DFT results

With PBEsol on r2SCAN geometries, we obtain for the model's 9 W atoms bonded to eight W and one O in the electrode in a stack of orthorhombic Hf0.5Zr0.5O2 between W(001) electrodes (remark: atoms' shifts narrowly missed their lab check; one small model of the interface) a mean initial-state W 4f binding-energy shift (relative to the mean line inside the electrode) of 0.25 eV, a lowest initial-state W 4f binding-energy shift (relative to the mean line inside the electrode) of -0.09 eV and a highest initial-state W 4f binding-energy shift (relative to the mean line inside the electrode) of 0.46 eV. Calculations on an In atom (bonded to 4 O; to 5 O without the defect; 3.71 Å from the defect) at an O vacancy (charge +2; the missing O was bonded to 4 Zn; nearest metals Zn at 2.0 Å, Zn at 2.1 Å, Zn at 2.2 Å, Zn at 2.8 Å and Zn at 3.3 Å) in amorphous oxide with a metal composition of In:Ga:Zn = 1:1:4 with r2SCAN (remark: not checked against measurements; a learned potential made the glass; without the cell's charged background, about 0.2 eV higher per unit of positive charge; with the core hole its sign may differ) yield an initial-state In 1s binding-energy shift (relative to its element's mean in the defect-free film) of -0.21 eV and an initial-state In 1s binding-energy shift (relative to the same atom without the defect) of 0.16 eV. Calculations on a symmetric Σ5 [001] tilt grain boundary on the (310) plane of CsCl-type NiAl containing Co in place of Ni (with 3.86 solute atoms per square nanometre) with LDA + Landauer transport (remark: the same calculation in r2SCAN missed its lab check on pure metals' clean boundaries; the solute hardly binds there; the solute's site lies off the boundary plane; what a magnetic solute adds depends strongly on the functional; the functionals differ on the solute's moment; may not be converged; its magnetic state is unsure) yield a specific resistance added to the clean boundary's of 0.129 fΩ m², a specific resistance of 0.679 fΩ m², a mean electron reflection probability of 40.6 % and a Landauer conductance per area of 0.5985 ×10¹⁵ S/m². Calculations on single Re adatom on a free-standing pristine 1H-MoS2 monolayer with rev-vdW-DF2 on r2SCAN+rVV10 geometries (remark: not checked against measurements; the top is a crossing of two electronic states; a trap on the path costs more to leave; assumes that the spin changes freely) yield a barrier to pass through the sheet from where it lands of 1.54 eV. With HSE06 on r2SCAN+rVV10 geometries, we obtain for polar orthorhombic (Pca21) Hf0.5Zr0.5O2 with Al on 6.25% of the cation sites and compensating vacancies on 1.56% of the O sites (clamped to the polar phase's (001) plane at +2% biaxial strain, in its own lowest orientation, one quasi-random Hf15Zr15Al2O63 cell) (remark: not checked against measurements) a highest filled level relative to the polar Pca21 film's (aligned at the anions) of -0.02 eV and a lowest empty level relative to the polar Pca21 film's (aligned at the anions) of 0.03 eV. With PBEsol on HSE06 geometries, we obtain for C on N's site next to interstitial O in β-Si3N4 in P63/m (charge +2, spin 1/2, on the N site with 3 Si at a mean 1.73 Å, about C1 symmetry, nucleus: Si with 4 N at 1.71 to 1.94 Å, 2.79 Å from the atom with the most spin) (remark: the isotropic part lacks core polarization) an isotropic ²⁹Si hyperfine coupling a of -62.2 MHz and an axial ²⁹Si hyperfine coupling b (A∥ = a + 2b) of -4.60 MHz. Calculations on P42/nmc-phase Hf0.5Zr0.5O2 with 1.56% O-site vacancies left uncompensated (epitaxial constraint: polar phase (111), biaxial strain +2%, orientation of lowest energy for this phase, 1 SQS, Hf16Zr16O63) with PBEsol (remark: not checked against measurements; the tetragonal cell is distorted, and is tetragonal only on average) yield a mean optical permittivity of 5.50. With r2SCAN-D4//PBE0-D3(BJ), we obtain for the gas-phase reaction SiHMe(OEt)2 + H2O → SiHMe(OH)(OEt) + EtOH (remark: not checked against measurements; the barrier from the reactants' complex may be much higher) an activation enthalpy at 298 K (one step, from separated reactants) of 80.5 kJ/mol. Calculations on an O atom (bonded to 2 Ga and 1 Zn; 2.84 Å from the defect) at an O vacancy holding one H (charge +1; as H on metal; the missing O was bonded to 3 Ga; nearest metals Ga at 1.7 Å, Ga at 1.9 Å, Ga at 2.0 Å, Zn at 3.5 Å and Zn at 3.5 Å) in amorphous In-Ga-Zn oxide (In:Ga:Zn = 1:3:2) with r2SCAN (remark: not checked against measurements; a learned potential made the glass; without the cell's charged background, about 0.2 eV higher per unit of positive charge; with the core hole its sign may differ) yield an initial-state O 1s binding-energy shift (relative to its element's mean in the defect-free film) of 0.18 eV and an initial-state O 1s binding-energy shift (relative to the same atom without the defect) of 0.04 eV. Calculations on the aqueous cleavage of the Ge-Ge bond of GeH3-GeH3 (a cluster model of germanium) by HF (with 3 extra water molecules treated explicitly, 1 mol L⁻¹ etchant, direct pathway involving no adduct) with ωB97M-V/C-PCM//B3LYP-D4 (remark: this method missed its lab check; ωB97M-V's barriers for Ge and SiGe are far above those from measured etch rates) yield a Gibbs energy barrier at 25 °C (largest rise from the reactants or any minimum reached first) of 165.8 kJ/mol and a log10 of the Eyring rate per bond in s⁻¹ (25 °C, 1 mol/L of etchant) of -16.3. With PBEsol + Boltzmann transport with a constant mean free path, we obtain for tetragonal Ni4HfAs2 in P4_2/mnm (r2SCAN-relaxed structure) (remark: the same calculation in r2SCAN missed its lab check) an ordinary weak-field Hall coefficient at 295 K (negative if electron-like) (field along a) of 0.823 ×10⁻¹⁰ m³/C, an ordinary weak-field Hall coefficient at 295 K (negative if electron-like) (field along c) of -0.583 ×10⁻¹⁰ m³/C and an ordinary weak-field Hall coefficient at 295 K (negative if electron-like) (averaged over directions) of 0.354 ×10⁻¹⁰ m³/C. With r2SCAN+rVV10 on rescaled PBEsol geometries, we obtain for cubic copper(221) in Fm-3m (vicinal to (111), no surface reconstruction) (remark: not checked against measurements) a surface energy of 2.02 J/m². Experiment gives Cu (Fm-3m) a mean surface energy of 1.75 J/m² (in ultra high vacuum or helium). Calculations on a P atom (bonded to 3 H, and to Al of the surface) of intact adsorbed PH3 on amorphous Al2O3 bearing 7.2 OH groups per square nanometer (areal coverage of 0.90 per square nanometer) with HSE06 ΔSCF on r2SCAN+rVV10 geometries (remark: its lab check passed, but had no case like this; one small patch, and a learned potential made the glass; the surface is metastable, as it has a lower form) yield a core-level P 2p3/2 binding energy (from the vacuum level of the adsorbate-free surface, calibrated to one measured line) of 137.18 eV. Calculations on the reaction 1/2 F2(g) → F(surface) on bare buckled-dimer Si(100), p(2×2) cell, following fluorine adsorption to 5.1 × 10¹⁴ cm⁻² (in-plane supercell area: 1.18 nm2) with HSE06//r2SCAN+rVV10 (remark: r2SCAN+rVV10 missed its lab check on metals) yield a mean reaction energy (from zero up to this coverage) of -4.78 eV and a mean reaction energy (from 3.4 per nm² up to this coverage) of -4.78 eV. With B2GP-PLYP-D3(BJ)//ωB97X-D3(BJ), we obtain for the gas-phase dissociative ionization e⁻ + InCl2(NEt2) → InCl2⁺ + NEt2 + 2 e⁻ (remark: not checked against measurements) a thermochemical threshold energy at 0 K of 10.57 eV. With r2SCAN + a Boltzmann size-effect model, we obtain for Ni2Ga3 in P-3m1 ((0001) top surface, current along [11-20], single crystal with fully diffuse surfaces) (remark: not checked against measurements; its bulk resistivity comes from a calculation that missed its lab check) a square-wire resistivity at 295 K (5 nm wide) of 28.3 μΩ cm, a square-wire resistivity at 295 K (10 nm wide) of 17.2 μΩ cm and a square-wire resistivity at 295 K (20 nm wide) of 11.5 μΩ cm. With r2SCAN on r2SCAN+rVV10 geometries, we obtain for a C atom (bonded to 3 H and Si; one of 2 alike) of intact adsorbed SiMe2(NMe2)2 on pristine C54 TiSi2(001) (areal coverage of 0.64 per square nanometer) (remark: the thin slab distorts; the surface is metastable, as it has a lower form) a Bader charge of C (ground state) of -0.78 e and a range of the initial-state C 1s shifts over the like atoms (highest less lowest) of 0.11 eV. With HSE06 + Boltzmann transport with a constant mean free path, we obtain for rhombohedral Ni3Mg2P in R-3m (r2SCAN-relaxed structure) (remark: the same calculation in r2SCAN missed its lab check; so anisotropic that a polycrystal's value can lie far from the mean) an ordinary weak-field Hall coefficient at 295 K (negative if electron-like) (field along a) of -1.81 ×10⁻¹⁰ m³/C, an ordinary weak-field Hall coefficient at 295 K (negative if electron-like) (field along c) of -2.87 ×10⁻¹⁰ m³/C and an ordinary weak-field Hall coefficient at 295 K (negative if electron-like) (averaged over directions) of -2.16 ×10⁻¹⁰ m³/C. With LAK ΔSCF on r2SCAN geometries, we obtain for a metal with a share of the trapped electrons at interstitial H (charge -1; with two electrons trapped on metals) in non-crystalline InGaZnO4 (remark: not checked against measurements; a learned potential made the glass; without the cell's charged background, about 0.2 eV higher per unit of positive charge; some sites may ionize in a larger cell; some sites aren't minima in HSE06; most sites include a lasting rearrangement of the glass; most sites are probably less stable than at charge +1) a core-level In 3d binding-energy shift (relative to its element's mean in the defect-free film, mean over 67 sites where that is In) of -0.46 eV, a core-level In 3d binding-energy shift (relative to its element's mean in the defect-free film, lowest of 67 sites where that is In) of -1.15 eV, a core-level In 3d binding-energy shift (relative to its element's mean in the defect-free film, highest of 67 sites where that is In) of 0.40 eV, a core-level In 3d binding-energy shift (relative to its element's mean in the defect-free film, mean over the 3 sites where it's bonded to 2 O) of -0.38 eV, a core-level In 3d binding-energy shift (relative to its element's mean in the defect-free film, mean over the 18 sites where it's bonded to 3 O) of -0.34 eV and a core-level In 3d binding-energy shift (relative to its element's mean in the defect-free film, mean over the 32 sites where it's bonded to 4 O) of -0.53 eV. Calculations on an O atom (bonded to 1 In and 2 Ga at 1.85 to 2.11 Å) in amorphous In-Ga oxide (In:Ga = 1:1) (defect-free, quenched sample 4) with HSE06 on r2SCAN geometries (remark: such values missed their lab check; a learned potential made the glass) yield a quadrupole coupling C_Q of ¹⁷O of 5.87 MHz. With DD-r2SCAN, we obtain for the O–As complex (O(i)–As(Si)) in α-quartz silicon(IV) oxide (lowest-energy structure taken separately for each charge) (remark: not checked against measurements) a relaxation volume (charge +1, Fermi level at the valence band top) of 10.7 Å³, a relaxation volume (charge +1, Fermi level at the conduction band bottom) of 31.3 Å³, a slope of the formation energy with tensile biaxial strain in the (001) plane (charge +1, Fermi level at the valence band top) of -5 meV/%, a slope of the formation energy with tensile strain under uniaxial stress along [100] (charge +1, Fermi level at the valence band top, minimum over orientations) of -7 meV/% and a slope of the formation energy with tensile strain under uniaxial stress along [100] (charge +1, Fermi level at the valence band top, maximum over orientations) of 1 meV/%. Calculations on the aqueous equilibrium [Ru(H2O)6]³⁺ + C5H5N ⇌ [Ru(C5H5N)(H2O)5]³⁺ + H2O (ligand, in any protonation state: pyridine) with LC-ωPBE-D3(BJ)/SMD//B3LYP-D4 with no outer waters (remark: the same calculation in ωB97M-V/SMD missed its lab check; the method's mean absolute error on like measurements is 8.8 log units) yield a log10 of the binding constant at 25 °C of 10.7. With rev-vdW-DF2, we obtain for the splitting of adsorbed CH2NH2 into adsorbed CH2NH and one hydrogen adatom on the nitrogen-terminated (10-11) plane of epsilon-phase TaN (remark: not checked against measurements) a reaction energy (each species adsorbed separately) of -1.28 eV. With r2SCAN+rVV10, we obtain for a neutral O atom on N's site in 2×2 Ga adatom structure of clean GaN(000-1) (1.05 nm² simulation cell) (remark: the polar slab has an unscreened field; the reference has a trapped carrier, so it depends on that one's depth) a Bader charge of the O atom (in the top atomic layer (a threefold site)) of -1.33 e and a Bader charge of the O atom (in the fifth atomic layer) of -1.35 e.